- Rh$_4$NiCu$_5$ [P3m1], -1% equibiaxial strain in (0001): HISS net spin moment 0.48 Bohr magnetons per atom
- La$_2$MnCo$_3$As$_4$ [P$\bar{4}$m2]: PBEsol net spin moment 0.29 Bohr magnetons per atom
- CuSiBiS [R3m]: LDA mean atomic volume 21.9 Å3/atom
- TaV$_2$Ni$_6$Mg$_3$ [Cmmm]: r²SCAN density ρ 7.519 g/cm3, mean distance to the closest neighbouring atom 2.533 Å, unit-cell edge length a 3.843 Å, lattice parameter b 11.50 Å, c-axis length 7.076 Å, average distance from the Mg site to its 12 nearest neighbors 2.677 Å